Simulation summary

| Crystal | Case | Functional | Remark | Fraction of the CBM probability density in layer 2 from the bottom [%] | Fraction of the CBM probability density in layer 3 from the bottom [%] |
|---|---|---|---|---|---|
| stack of α-In2Se3 (fourfold side down), α-In2Se3 (fourfold side up) and α-In2Se3 (fourfold side down) (bottom to top) in AbBcA BaCcB CaAbC stacking | sites lettered from the bottom, anions in capitals | HSE06 on r2SCAN+rVV10 geometries | not checked against measurements | 45 | 43 |